| formula | space group | system | method | remark | result |
|---|---|---|---|---|---|
| Sc$_2$GaSn$_3$ | I4$_1$/amd, no. 141 | - | TM | - | density of states within about 0.4 eV of the Fermi level 0.483 states/eV per atom |
| Ca$_3$SnSe$_4$ (110) surface | P4/mmm, no. 123 | 14.7 Å film | HSE06 hybrid DFT | - | mean distance to the nearest neighbour 2.913 Å; distance between the film's outermost nuclei 11.96 Å; shortest distance between two atoms 2.807 Å |
| Rb4Mg2IClBr6 | C2/m | - | PET-OMAD-S (machine-learned potential) | - | transverse speed of sound in a polycrystal 1.471 km/s; elastic Debye temperature 150.7 K |
| CoCuSn$_4$ | P4/mmm, no. 123 | - | DFT (PBEsol) | - | energy of formation -0.07 eV per atom |
| ordered Mg$_{0.3}$Zn$_{0.1}$Cd$_{0.6}$S$_{0.2}$Te$_{0.8}$ | P1, no. 1 | - | vdW-DF2 | doubtful: it includes the strain energy of another functional's geometry | energy of mixing from Mg2Cd3STe4 and Zn2Cd3STe4 in the Imm2 structure 0.458 meV/atom |
| Mg$_3$Zn$_3$S$_4$Se$_2$ | Cm, no. 8 | substitutional Al on the Zn site (Al$_{Zn}$) (site 1 of 3), 16.7% Al | r2SCAN meta-GGA | - | lattice constant a 14.54 Å; lattice constant b 4.082 Å; lattice constant c 9.370 Å; mean distance from the doped site to its 4 nearest neighbours 2.347 Å; change in volume per atom 0.911 % |
| Zr$_2$TiNi$_4$Ge$_4$ | Immm, no. 71 | - | DFT (PBEsol) | - | volume 14.4 Å³ per atom |
| Pt$_3$NiSe$_8$ | R$\bar{3}$m, no. 166 | substitutional Au on the Pt site (Au$_{Pt}$), 1 in 12 | HSE06 hybrid DFT | doubtful: it includes the strain energy of another functional's geometry | substitution energy 2.44 eV |
| trigonal PbCoO6At | P312 | (11-20)-oriented surface, film thickness 7.8 Å | r2SCAN meta-GGA | - | surface energy 0.70 J/m² |
| MgY$_3$Sc$_3$Se$_8$ | R$\bar{3}$m, no. 166 | neutral vacancy on the Se sublattice (V$_{Se}$) (6-fold site), 30-atom cell | r2SCAN meta-GGA | - | density of states within about 0.4 eV of the Fermi level 0.329 states/eV per atom |
| GeSb$_4$Se$_4$ | P$\bar{3}$m1, no. 164 | substitutional In on the Ge site (In$_{Ge}$), 1 in 4 | rVV10 | - | computed gap between filled and empty levels 0.000 eV |
| Ca12SnSi3O4 | Im-3m | - | DFT (PBEsol) | - | shear modulus (Hill average) 52.01 GPa; Young's modulus (Hill average) 122.8 GPa; highest zone-centre vibration of the computed cell 383.6 cm⁻¹; Poisson's ratio (Hill average) 0.180; longitudinal speed of sound in a polycrystal 6.662 km/s; transverse speed of sound in a polycrystal 4.160 km/s |
| Ba$_2$Pd$_6$AlB | C2/m, no. 12 | neutral H at an interstitial site (H$_{i}$), 30-atom cell, from the pure elements | DFT (PBEsol) | doubtful: it relaxed to a cell whose proportions differ from the given one's by over 8% | defect formation energy -0.10 eV |
| Ti3AsSe3 | P63/m | - | HSE06 hybrid DFT | - | density of states within about 0.4 eV of the Fermi level 0.494 states/eV per atom |
| Sc2Te3 | C2/m | (010) surface, 12.2 Å film | HSEsol | - | computed smallest direct gap 1.308 eV |
| VMoN$_2$ (11$\bar{2}$0) surface | P$\bar{6}$m2, no. 187 | 8.4 Å film | r2SCAN+D3(BJ)-ATM | - | computed band gap 0.00 eV |